crystal; space group; case; functional; remark; result
hydroxylated monoclinic HfO2(-111), with 2.3 terminal OH, 2.3 bridging OH and 2.3 H2O per nm²; -; "surface O atom (bonded to H and Hf; accepting an H bond from N, donating an H bond to O; level with the adsorbate-free surface's top heavy atom) beside reacted Zr(NMe2)4 (turned into C8H26N4Zr (with H2 from the slab, on O)), coverage 0.76 per nm²"; r2SCAN+rVV10; other products may be lower; "r(O-H) 0.97 Å; r(O-Hf) 2.05 Å; H···O distance of the donated hydrogen bond 2.15 Å; length of the hydrogen bond accepted from nitrogen, measured between H and the acceptor 1.69 Å"
amorphous In-Ga oxide (In:Ga = 1:2); -; "O atom (bonded to 1 In and 2 Ga; 2.43 Å from the defect) at an O vacancy holding two H (charge +2; as one H on metal and a hydroxyl; the missing O was bonded to 3 Ga; nearest metals Ga at 1.8 Å, Ga at 2.3 Å, Ga at 2.7 Å, Ga at 3.0 Å and Ga at 3.0 Å)"; r²SCAN; "not checked against measurements; a learned potential made the glass; without the cell's charged background, about 0.2 eV higher per unit of positive charge; with the core hole its sign may differ"; "initial-state O 1s core-level binding energy shift relative to the O average in the defect-free film 0.55 eV; initial-state contribution to the O 1s binding energy shift, referenced to the same atom with no defect present 0.25 eV"
AlN; -; Ag_Al, charge +1, spin 3/2, about C3v symmetry, nucleus: Al with 4 N at 1.87 to 1.90 Å, 3.13 Å from the atom with the most spin, mean of 3 alike; r2SCAN on HSE06 geometries; -; "²⁷Al CQ 4.80 MHz; integrated spin magnetization in the atom's Voronoi volume 0.002 electrons"
In-Ga-Zn oxide (amorphous, 3:2:1 metal atomic ratio); -; "O atom (bonded to 2 In, 1 Ga and 1 Zn; 3.26 Å from the defect) at an O vacancy with one H 6.8 Å away (charge +1; as H on metal; the missing O was bonded to 2 In, 1 Ga and 1 Zn; the metals nearest to the vacant site are Zn at 1.9 Å, In at 1.9 Å, Ga at 2.3 Å, In at 2.5 Å and In at 3.4 Å)"; HSE06 on r2SCAN geometries; "such values missed their lab check; a learned potential made the glass; includes a lasting rearrangement of the glass"; C_Q (e²qQ/h) of ¹⁷O 4.96 MHz
SnSSe/HfSe2 heterobilayer (SnSSe on top, ordered Se-Sn-S from the bottom) at the midpoint between the AbC AcB and AbC BaC stackings; -; stacking listed bottom to top, anions in uppercase, layers strained to a common in-plane lattice constant; optB86b-vdW; "not checked against measurements; sensitive to the choice of valence shells"; "E_tot − E_tot(AbC AcB stacking) 21.34 meV per unit cell; distance from the top atomic plane of the lower layer to the bottom atomic plane of the upper layer 3.187 Å"
indium gallium oxide (amorphous, 2 In per 1 Ga); -; "O atom (of a hydroxyl; neighbours In at 2.09 Å (which has 5 O), In at 2.14 Å (6 O), In at 2.55 Å (6 O); H at 0.992 Å; 0.99 Å from the defect) at interstitial H (charge +1; as a hydroxyl; nearest metals In at 2.5 Å, In at 2.5 Å, In at 2.8 Å, In at 3.0 Å and In at 3.1 Å), spectrum broadened by 1 eV, photon energies calibrated using the experimental ZnO peak"; r2SCAN with a full core hole; "such values missed their lab check; a learned potential made the glass"; "O K-edge absorption threshold (taken at a cross-section of 0.25 Mb) 533.39 eV; centre of gravity of the oxygen K-edge X-ray absorption spectrum over 528–548 eV 539.31 eV; 1st peak energy in O K-XANES (of 3 peaks) 534.8 eV; hν at the 2nd of 3 O K-edge absorption maxima 537.5 eV; O K-edge absorption peak energy (3rd of 3 peaks) 539.9 eV"
adsorbed Na monomer on the p(2×2) buckled-dimer phase of clean Ge(100); -; -; r2SCAN+rVV10; "it lies within the top layers, so is no ordinary adatom; may depend on the cell and k-mesh"; "shortest interatomic distance to Ge at the equilibrium adsorption site (lowest in energy) 2.88 Å; zad − z_top(clean) at the lowest-energy site -0.06 Å; Bader charge in the ground-state adsorption site 0.86 e; unsigned Hirshfeld spin moment of the adatom in its ground-state adsorption site 0.00 μB"
Si; -; S_Si–Ni_i center, charge +1, spin 1/2, about C1 symmetry, nucleus: S with 1 Ni at 2.22 Å and 3 Si at 2.29 to 2.49 Å, part of the defect, 2.22 Å from the atom with the most spin; HSE; the isotropic part lacks core polarization; "sulfur-33 hyperfine interaction principal value closest to zero 171 MHz; ³³S HFC tensor principal component (intermediate in magnitude) 172 MHz; ³³S A-tensor eigenvalue with the largest absolute value 181 MHz"
reconstructed OH-terminated amorphous InGaZnO4; -; recoil ejection of OH from the surface, COM kick to OH along the outward normal, E_recoil = 5.342 eV, 2 O-Zn bonds to slab, group's O at depth 0.61 Å from topmost atom, A_cell = 1.16 nm², T = 0 K, one run; r2SCAN molecular dynamics; a learned potential made the glass; "peak restoring force F_max on OH 2.93 eV/Å; Δz(OH) at peak force 0.71 Å; emission angle θ with respect to the surface normal as the OH comes clear 13 deg; parallel kinetic energy E∥ of OH on clearing the surface 0.02 eV; rovibrational kinetic energy of OH as it clears the surface 0.02 eV; total kinetic energy of the slab atoms at the moment the OH comes clear 0.16 eV"
OH⁻ attack on Si(SiH3)2(OH)-H (a cluster representing silicon) with Si–H cleavage in water; -; 3 additional explicit waters, etchant concentration 1 mol/L, associative mechanism, alternative to the lowest-energy path located; DLPNO-CCSD(T)/CBS//B3LYP-D4 plus ωB97M-V/SMD solvation; "this method missed its lab check; rough, as a constrained structure stands in for a saddle"; maximum Gibbs energy rise from the reactants or any minimum to a later transition state at 25 °C 67.4 kJ mol⁻¹
gas-phase dissociative ionization e⁻ + Sb(OEt)3 → Sb(OEt)2 + OEt⁺ (rearranged) + 2 e⁻; -; -; CCSD(T)//ωB97X-D3(BJ); not checked against measurements; 0 K thermochemical threshold energy 9.71 eV
C; Fd-3m; S on C's site next to S on C's site, charge 0, atom: C with 4 C at 1.54 to 1.59 Å, 2.5 Å from the defect; r2SCAN ΔSCF; "such values missed their lab check; one k-point can split like atoms by about 0.3 eV"; "C 1s XPS chemical shift relative to the defect-free host 0.11 eV; C 1s BE shift due to initial-state effects, relative to the perfect lattice 0.24 eV; ΔEB(C 1s) due to final-state effects (vs. the pristine host) -0.13 eV"
MgO; -; Hg_Mg, charge -1, spin 1/2, about Oh symmetry, nucleus: O with 6 Mg at 2.08 to 2.13 Å, 4.74 Å from the atom with the most spin, mean of 24 alike; HSE; -; "isotropic ¹⁷O hyperfine constant A_iso -4.39 MHz; A_dip(¹⁷O) (A∥ = A_iso + 2A_dip) -0.20 MHz; eQV_zz/h at the ¹⁷O nucleus 0.50 MHz; electric field gradient asymmetry parameter 0.28; integrated spin magnetization in the atom's Voronoi volume 0.001 electrons"
interfacial Br in the Cu(111)/bcc-Ta(110) coincidence-lattice supercell; -; 0.78 nm² of interface per solute atom, supercell with 14:10 surface cells, rotation angle 10.2°, in-plane strains in Ta of 3.1% and -2.7%; r²SCAN; "this method missed its lab check; an idealized interface, with no sites tried inside the Ta; the conductor would break within itself first"; "change in Griffith work of interfacial separation per solute atom (Rice-Wang, negative if embrittling), solute on the tantalum fracture surface -4.69 eV; change in the Griffith work of interfacial separation due to the solute (solute on the Ta fracture surface) -0.97 J/m2"
Ru on the Si site at the (114)[1-10] symmetric tilt grain boundary in C11b WSi2; -; 0.82 nm² per solute atom; RPBE; "not checked against measurements; the fracture surfaces are metastable"; effect of solute on work of separation, per solute atom, Rice-Wang (positive = cohesion-enhancing, negative = embrittling), ground-state solute site on either fracture surface 1.06 eV
CH2OH* → HCHO* + H* on the Al-terminated Ni2Al3(10-11) surface; -; -; r2SCAN+rVV10//rev-vdW-DF2; not checked against measurements; reaction energy for separately adsorbed reactants and products -0.81 eV